DFT results

Calculations on SrRh4As3 (space group P4/mmm) with DFT-r2SCAN yield a reflectivity (450 nm) of 50 %, a reflectivity (550 nm) of 51 %, a reflectivity (633 nm) of 55 % and a reflectivity (650 nm) of 55 %.
Calculations on AuBi2As (space group R-3m) with r2SCAN+rVV10 yield a reflectivity (450 nm) of 87 %, a reflectivity (550 nm) of 87 %, a reflectivity (633 nm) of 88 % and a reflectivity (650 nm) of 87 %.
Calculations on BaAu2Al (space group P6_3/mmc) with DFT-r2SCAN yield a reflectivity (450 nm) of 44 %, a reflectivity (550 nm) of 62 %, a reflectivity (633 nm) of 60 % and a reflectivity (650 nm) of 60 %.
Calculations on Ca2Pt4CuGe3 (space group P-4m2) with DFT-r2SCAN yield a reflectivity (450 nm) of 44 %, a reflectivity (550 nm) of 55 %, a reflectivity (633 nm) of 60 % and a reflectivity (650 nm) of 62 %.
Calculations on HfIrAl2 (space group Cmcm) with DFT-r2SCAN yield a reflectivity (450 nm) of 47 %, a reflectivity (550 nm) of 53 %, a reflectivity (633 nm) of 55 % and a reflectivity (650 nm) of 56 %.
Calculations on Mo2N (space group Pbcn) with DFT-r2SCAN yield a reflectivity (450 nm) of 54 %, a reflectivity (550 nm) of 56 %, a reflectivity (633 nm) of 60 % and a reflectivity (650 nm) of 61 %.
Calculations on NbPd2Cu2 (space group C2/m) with DFT-r2SCAN yield a reflectivity (450 nm) of 54 %, a reflectivity (550 nm) of 53 %, a reflectivity (633 nm) of 57 % and a reflectivity (650 nm) of 57 %.
Calculations on MgNi4P2 (space group P4_2/mnm) with DFT-r2SCAN yield a reflectivity (450 nm) of 41 %, a reflectivity (550 nm) of 54 %, a reflectivity (633 nm) of 58 % and a reflectivity (650 nm) of 59 %.
With DFT-r2SCAN, we obtain for LaRhBi (space group Pnma) a reflectivity (450 nm) of 44 %, a reflectivity (550 nm) of 45 %, a reflectivity (633 nm) of 41 % and a reflectivity (650 nm) of 41 %.
Calculations on BaRh3Ga2 (space group P6/mmm) with DFT-r2SCAN yield a reflectivity (450 nm) of 50 %, a reflectivity (550 nm) of 55 %, a reflectivity (633 nm) of 52 % and a reflectivity (650 nm) of 54 %.
With DFT-r2SCAN, we obtain for AgRhSnS3 (space group Cmcm) a reflectivity (450 nm) of 35 %, a reflectivity (550 nm) of 37 %, a reflectivity (633 nm) of 41 % and a reflectivity (650 nm) of 41 %.
With DFT-r2SCAN, we obtain for Sr2Cu3InSn4 (space group P-4m2) a reflectivity (450 nm) of 52 %, a reflectivity (550 nm) of 53 %, a reflectivity (633 nm) of 48 % and a reflectivity (650 nm) of 48 %.
With DFT-r2SCAN, we obtain for Sc4GaPSe2 (space group P2/m) a reflectivity (450 nm) of 35 %, a reflectivity (550 nm) of 37 %, a reflectivity (633 nm) of 40 % and a reflectivity (650 nm) of 40 %.
Calculations on YVMnSi2 (space group I-4m2) with DFT-r2SCAN yield a reflectivity (450 nm) of 46 %, a reflectivity (550 nm) of 51 %, a reflectivity (633 nm) of 51 % and a reflectivity (650 nm) of 51 %.
Calculations on Pd3PtAs2 (space group Cmc2_1) with DFT-r2SCAN yield a reflectivity (450 nm) of 54 %, a reflectivity (550 nm) of 55 %, a reflectivity (633 nm) of 57 % and a reflectivity (650 nm) of 58 %.
Calculations on CaCu3Ge (space group Cmcm) with DFT-r2SCAN yield a reflectivity (450 nm) of 58 %, a reflectivity (550 nm) of 63 %, a reflectivity (633 nm) of 67 % and a reflectivity (650 nm) of 68 %.
With DFT-r2SCAN, we obtain for MgAu3In (space group Cm) a reflectivity (450 nm) of 73 %, a reflectivity (550 nm) of 76 %, a reflectivity (633 nm) of 77 % and a reflectivity (650 nm) of 76 %.
With DFT-r2SCAN, we obtain for Nb6MnGa2 (space group P-62m) a reflectivity (450 nm) of 55 %, a reflectivity (550 nm) of 55 %, a reflectivity (633 nm) of 57 % and a reflectivity (650 nm) of 58 %.
With DFT-r2SCAN, we obtain for gamma-Mg17Al12 a reflectivity (450 nm) of 85 %, a reflectivity (550 nm) of 85 %, a reflectivity (633 nm) of 84 % and a reflectivity (650 nm) of 84 %.
Calculations on NbMnRu2 (space group Fm-3m) with DFT-r2SCAN yield a reflectivity (450 nm) of 61 %, a reflectivity (550 nm) of 58 %, a reflectivity (633 nm) of 56 % and a reflectivity (650 nm) of 56 %.
With DFT-r2SCAN, we obtain for BaCu2Ga2 (space group C2/c) a reflectivity (450 nm) of 48 %, a reflectivity (550 nm) of 53 %, a reflectivity (633 nm) of 53 % and a reflectivity (650 nm) of 54 %.
With DFT-r2SCAN, we obtain for Sr3Al4Ge2 (space group P-62m) a reflectivity (450 nm) of 55 %, a reflectivity (550 nm) of 58 %, a reflectivity (633 nm) of 57 % and a reflectivity (650 nm) of 56 %.
With DFT-r2SCAN, we obtain for MgInGa6 (space group P4/mmm) a reflectivity (450 nm) of 91 %, a reflectivity (550 nm) of 91 %, a reflectivity (633 nm) of 91 % and a reflectivity (650 nm) of 91 %.
With DFT-r2SCAN, we obtain for Nb2PdPt9 (space group P4/mmm) a reflectivity (450 nm) of 61 %, a reflectivity (550 nm) of 63 %, a reflectivity (633 nm) of 65 % and a reflectivity (650 nm) of 65 %.